Formula & Case & Method & Remark & Result \\
\hline
NaNbO$_{3}$ perovskite & stress-free, space group R3c, pseudocubic axes a ≤ b ≤ c, single domain at 0 K and fixed strain & DFT (PBEsol) & the same calculation in r2SCAN+rVV10 missed its lab check; functionals give different space groups; the cell is polar, so this may be a frozen ferroelectric's response & minimum eigenvalue of the total (electronic + ionic) dielectric tensor 36.9; middle eigenvalue of the static dielectric tensor 59.9; static relative permittivity ε$_{r}$ (maximum principal value) 60.0 \\
rutile TiO$_{2}$ & (110) film clamped to the lattice of MoO2, space group Imma, the ideal rutile cell's axes a ≤ b, single domain at 0 K and fixed strain & DFT (LDA) & the same calculation in r2SCAN+rVV10 missed its lab check; undoped rutile TiO2 comes out much too soft & minimum eigenvalue of the total (electronic + ionic) dielectric tensor 36.9; middle eigenvalue of the static dielectric tensor 62.9; static relative permittivity ε$_{r}$ (maximum principal value) 95.3 \\
superlattice of alternating (001) layers of anatase TiO$_{2}$ and ZrO$_{2}$ & 1 and 1 cation planes in turn, stress-free, space group C2, the ideal anatase cell's axes a ≤ b, single domain at 0 K and fixed strain & r²SCAN+rVV10 with PBEsol's Born charges and ε∞ & this method missed its lab check; the cell is polar, so this may be a frozen ferroelectric's response & minimum eigenvalue of the total (electronic + ionic) dielectric tensor 14.5; middle eigenvalue of the static dielectric tensor 23.6; static relative permittivity ε$_{r}$ (maximum principal value) 73.1 \\
rutile cell of 8 TiO$_{2}$ formula units in which silicon replaces 1 of the titanium atoms & (110) film at -2% biaxial strain, space group C2/m, the ideal rutile cell's axes a ≤ b, single domain at 0 K and fixed strain & DFT (LDA) & the same calculation in r2SCAN+rVV10 missed its lab check; for one orientation of the dopants; undoped rutile TiO2 comes out much too soft & minimum eigenvalue of the total (electronic + ionic) dielectric tensor 39.2; middle eigenvalue of the static dielectric tensor 56.0; static relative permittivity ε$_{r}$ (maximum principal value) 59.4 \\
gadolinium-doped TiO$_{2}$ anatase with interstitial hydrogen (1 Gd in place of Ti and 1 H_int in 8 formula units) & lowest arrangement found, stress-free, space group P1, the ideal anatase cell's axes a ≤ b, single domain at 0 K and fixed strain & DFT (LDA) & the same calculation in r2SCAN+rVV10 missed its lab check; the cell is polar, so this may be a frozen ferroelectric's response & minimum eigenvalue of the total (electronic + ionic) dielectric tensor 23.0; middle eigenvalue of the static dielectric tensor 32.4; static relative permittivity ε$_{r}$ (maximum principal value) 40.0 \\
SrTiO$_{3}$ (perovskite, 4 f.u. cell, 1 Cd in place of Sr) & stress-free, space group Cm, pseudocubic axes a ≤ b ≤ c, single domain at 0 K and fixed strain & r²SCAN+rVV10 with PBEsol's Born charges and ε∞ & this method missed its lab check; a very soft mode makes the permittivity uncertain along one axis; functionals disagree over twofold along one direction; functionals disagree on how polar it is; the cell is polar, so this may be a frozen ferroelectric's response; omits the quantum motion that keeps real SrTiO3 non-polar & minimum eigenvalue of the total (electronic + ionic) dielectric tensor 128; middle eigenvalue of the static dielectric tensor 227; static relative permittivity ε$_{r}$ (maximum principal value) 2490 \\
Ruddlesden-Popper Sr2TiO4 with 2 Sn for Ti in 4 formula units & lowest arrangement found, stress-free, space group Cmmm, the ideal Ruddlesden-Popper cell's axes a ≤ b, single domain at 0 K and fixed strain & r²SCAN+rVV10 with PBEsol's Born charges and ε∞ & this method missed its lab check; its symmetry isn't settled & minimum eigenvalue of the total (electronic + ionic) dielectric tensor 16.2; middle eigenvalue of the static dielectric tensor 28.8; static relative permittivity ε$_{r}$ (maximum principal value) 29.3 \\
perovskite BaTiO3 with 2 Y for Ti and 1 O vacancy in 8 formula units & lowest arrangement found, stress-free, space group P1, pseudocubic axes a ≤ b ≤ c, single domain at 0 K and fixed strain & r²SCAN+rVV10 with PBEsol's Born charges and ε∞ & this method missed its lab check & minimum eigenvalue of the total (electronic + ionic) dielectric tensor 21.9; middle eigenvalue of the static dielectric tensor 26.1; static relative permittivity ε$_{r}$ (maximum principal value) 27.1 \\
anatase (TiO$_{2}$)_8 containing 2 substitutional Ge at Ti positions & one quasi-random cell, stress-free, space group C2/m, the ideal anatase cell's axes a ≤ b, single domain at 0 K and fixed strain & DFT (PBEsol) & the same calculation in r2SCAN+rVV10 missed its lab check & minimum eigenvalue of the total (electronic + ionic) dielectric tensor 22.3; middle eigenvalue of the static dielectric tensor 35.3; static relative permittivity ε$_{r}$ (maximum principal value) 38.6 \\
rutile TiO$_{2}$ with 2 Ti replaced by La and 1 oxygen vacancy in a supercell of 12 formula units & lowest arrangement found, stress-free, space group P1, the ideal rutile cell's axes a ≤ b, single domain at 0 K and fixed strain & DFT (PBEsol) & the same calculation in r2SCAN+rVV10 missed its lab check; the rutile cell is probably only metastable; the rutile cell is partly reconstructed; the rutile cell can't hold a distortion that may lower it; the cell is polar, so this may be a frozen ferroelectric's response; undoped rutile TiO2 comes out much too soft & minimum eigenvalue of the total (electronic + ionic) dielectric tensor 37.0; middle eigenvalue of the static dielectric tensor 39.2; static relative permittivity ε$_{r}$ (maximum principal value) 76.4 \\
anatase (TiO$_{2}$)_8 containing 5 substitutional Hf at Ti positions & one quasi-random cell, stress-free, space group P2, the ideal anatase cell's axes a ≤ b, single domain at 0 K and fixed strain & DFT (PBEsol) & the same calculation in r2SCAN+rVV10 missed its lab check & minimum eigenvalue of the total (electronic + ionic) dielectric tensor 17.1; middle eigenvalue of the static dielectric tensor 23.4; static relative permittivity ε$_{r}$ (maximum principal value) 25.0 \\
rutile-type TiO$_{2}$ with 1 substitutional Be on the Ti sublattice and 2 interstitial H per 8-formula-unit cell & lowest arrangement found, stress-free, space group P1, the ideal rutile cell's axes a ≤ b, single domain at 0 K and fixed strain & r²SCAN+rVV10 with PBEsol's Born charges and ε∞ & this method missed its lab check; the rutile cell is partly reconstructed; the cell is polar, so this may be a frozen ferroelectric's response; undoped rutile TiO2 comes out much too soft & minimum eigenvalue of the total (electronic + ionic) dielectric tensor 43.0; middle eigenvalue of the static dielectric tensor 47.5; static relative permittivity ε$_{r}$ (maximum principal value) 69.6 \\
perovskite SrHfO$_{3}$ with 1 V_Hf + 2 V_O per 8 f.u. & lowest arrangement found, stress-free, space group P1, pseudocubic axes a ≤ b ≤ c, single domain at 0 K and fixed strain & DFT (LDA) & the same calculation in r2SCAN+rVV10 missed its lab check & minimum eigenvalue of the total (electronic + ionic) dielectric tensor 20.8; middle eigenvalue of the static dielectric tensor 21.1; static relative permittivity ε$_{r}$ (maximum principal value) 25.8 \\
perovskite CaTiO$_{3}$ with 1 Al substituting for Ti and 1 H interstitial per 8 formula units & lowest arrangement found, stress-free, space group P1, pseudocubic axes a ≤ b ≤ c, single domain at 0 K and fixed strain & DFT (PBEsol) & the same calculation in r2SCAN+rVV10 missed its lab check; the cell is polar, so this may be a frozen ferroelectric's response; r2SCAN+rVV10 overestimates undoped CaTiO3's permittivity & minimum eigenvalue of the total (electronic + ionic) dielectric tensor 96.7; middle eigenvalue of the static dielectric tensor 189; static relative permittivity ε$_{r}$ (maximum principal value) 226 \\
Sc/Ta-substituted CaTiO$_{3}$ in the perovskite structure (1 Ti-site Sc and 1 Ti-site Ta per 8 f.u.) & lowest arrangement found, stress-free, space group P1, pseudocubic axes a ≤ b ≤ c, single domain at 0 K and fixed strain & DFT (PBEsol) & the same calculation in r2SCAN+rVV10 missed its lab check; the cell is polar, so this may be a frozen ferroelectric's response; r2SCAN+rVV10 overestimates undoped CaTiO3's permittivity & minimum eigenvalue of the total (electronic + ionic) dielectric tensor 95.4; middle eigenvalue of the static dielectric tensor 188; static relative permittivity ε$_{r}$ (maximum principal value) 291 \\
rutile TiO2 with 1 Sn for Ti in 8 formula units & (110) film clamped to the lattice of RuO2, space group C2/m, the ideal rutile cell's axes a ≤ b, single domain at 0 K and fixed strain & r²SCAN+rVV10 with PBEsol's Born charges and ε∞ & this method missed its lab check; a very soft mode makes the permittivity uncertain normal to the film; functionals disagree on whether it's polar; undoped rutile TiO2 comes out much too soft & minimum eigenvalue of the total (electronic + ionic) dielectric tensor 233; middle eigenvalue of the static dielectric tensor 327; static relative permittivity ε$_{r}$ (maximum principal value) 1350 \\
Na/F co-doped SrTiO$_{3}$ perovskite (1 Na replacing Sr and 1 F replacing O per 8 f.u.) & lowest arrangement found, stress-free, space group Cm, pseudocubic axes a ≤ b ≤ c, single domain at 0 K and fixed strain & DFT (LDA) & the same calculation in r2SCAN+rVV10 missed its lab check; a very soft mode makes the permittivity uncertain along one axis; functionals disagree over twofold along one direction; the cell is polar, so this may be a frozen ferroelectric's response; omits the quantum motion that keeps real SrTiO3 non-polar & minimum eigenvalue of the total (electronic + ionic) dielectric tensor 107; middle eigenvalue of the static dielectric tensor 211; static relative permittivity ε$_{r}$ (maximum principal value) 670 \\
rutile-type TiO$_{2}$ with 2 substitutional W and 1 vacancy, both on the Ti sublattice, per 8 formula units & lowest arrangement found, stress-free, space group C2/m, the ideal rutile cell's axes a ≤ b, single domain at 0 K and fixed strain & r²SCAN+rVV10 with PBEsol's Born charges and ε∞ & this method missed its lab check; a very soft mode makes the permittivity uncertain along one axis; its symmetry isn't settled; undoped rutile TiO2 comes out much too soft & minimum eigenvalue of the total (electronic + ionic) dielectric tensor 41.6; middle eigenvalue of the static dielectric tensor 83.3; lower bound on the highest principal static permittivity 100 \\
YScO$_{3}$ perovskite & stress-free, space group Pnma, pseudocubic axes a ≤ b ≤ c, single domain at 0 K and fixed strain & r²SCAN+rVV10 with PBEsol's Born charges and ε∞ & - & minimum eigenvalue of the total (electronic + ionic) dielectric tensor 21.0; middle eigenvalue of the static dielectric tensor 24.2; static relative permittivity ε$_{r}$ (maximum principal value) 32.5 \\
Al/Ta-substituted BaTiO$_{3}$ in the perovskite structure (1 Ti-site Al and 1 Ti-site Ta per 8 f.u.) & lowest arrangement found, stress-free, space group Cm, pseudocubic axes a ≤ b ≤ c, single domain at 0 K and fixed strain & DFT (PBEsol) & the same calculation in r2SCAN+rVV10 missed its lab check; the cell is polar, so this may be a frozen ferroelectric's response & minimum eigenvalue of the total (electronic + ionic) dielectric tensor 42.5; middle eigenvalue of the static dielectric tensor 73.2; static relative permittivity ε$_{r}$ (maximum principal value) 78.6 \\
rutile cell of 8 TiO$_{2}$ formula units in which tin replaces 1 of the titanium atoms & (110) film clamped to the lattice of IrO2, space group P1, the ideal rutile cell's axes a ≤ b, single domain at 0 K and fixed strain & r²SCAN+rVV10 with PBEsol's Born charges and ε∞ & this method missed its lab check; the cell is polar, so this may be a frozen ferroelectric's response; undoped rutile TiO2 comes out much too soft & minimum eigenvalue of the total (electronic + ionic) dielectric tensor 115; middle eigenvalue of the static dielectric tensor 153; static relative permittivity ε$_{r}$ (maximum principal value) 820 \\
8-formula-unit perovskite BaTiO$_{3}$ cell containing 1 Ca in place of Ti and 1 vacant O site & lowest arrangement found, stress-free, space group P1, pseudocubic axes a ≤ b ≤ c, single domain at 0 K and fixed strain & r²SCAN+rVV10 with PBEsol's Born charges and ε∞ & this method missed its lab check; a lower form of the perovskite cell exists; functionals give different space groups; the cell is polar, so this may be a frozen ferroelectric's response & minimum eigenvalue of the total (electronic + ionic) dielectric tensor 20.5; middle eigenvalue of the static dielectric tensor 23.4; static relative permittivity ε$_{r}$ (maximum principal value) 236 \\
rutile TiO2 with 1 Zn for Ti and 2 Ta for Ti in 8 formula units & lowest arrangement found, stress-free, space group Imm2, the ideal rutile cell's axes a ≤ b, single domain at 0 K and fixed strain & DFT (PBEsol) & the same calculation in r2SCAN+rVV10 missed its lab check; functionals disagree on whether it's polar; the cell is polar, so this may be a frozen ferroelectric's response; undoped rutile TiO2 comes out much too soft & minimum eigenvalue of the total (electronic + ionic) dielectric tensor 106; middle eigenvalue of the static dielectric tensor 200; static relative permittivity ε$_{r}$ (maximum principal value) 270 \\
rutile-type TiO$_{2}$ with 1 substitutional La on the Ti sublattice and 1 interstitial Li per 8-formula-unit cell & lowest arrangement found, stress-free, space group P1, the ideal rutile cell's axes a ≤ b, single domain at 0 K and fixed strain & DFT (LDA) & the same calculation in r2SCAN+rVV10 missed its lab check; the rutile cell is partly reconstructed; the cell is polar, so this may be a frozen ferroelectric's response; undoped rutile TiO2 comes out much too soft & minimum eigenvalue of the total (electronic + ionic) dielectric tensor 15.2; middle eigenvalue of the static dielectric tensor 38.3; static relative permittivity ε$_{r}$ (maximum principal value) 51.6 \\